Sr₈N₄O [#216] by rSCAN -> mean electron mass 0.77 electron masses
Al₃N₂As [#36] by HSE06 hybrid DFT -> mean electron mass 0.34 electron masses
Ga₄In₂Te₅Se [#8], 2D sheet, 1 layer by HISS -> mean electron mass 0.25 electron masses
Zn₃MgCsAs₃ [#25] by DFT-LDA -> mean electron mass 0.18 electron masses
TiHf₃S₄Se₄ [#8] by HSE03 (remark: doubtful) -> mean electron mass 0.63 electron masses
Ga2BP3 [P3m1] by DFT (PBEsol) -> mean electron mass 0.38 electron masses
CaH₄O₂BrCl [#8] by DFT (PBEsol) -> mean electron mass 0.45 electron masses
Sb₄SiSe₇S [#160] by MS2 (remark: doubtful) -> mean electron mass 0.24 electron masses